DFT results

Formula; Symmetry; Theory; Formation energy [eV/atom]
Sr2HfRuO6; I4/m; r²SCAN; -2.84
HfSb; Cmcm; rev-vdW-DF2; -0.55
Ni₄Ti₃As₄; Immm; r²SCAN; -0.67
Sn₈CoPr₄; Pmm2; r²SCAN; -0.63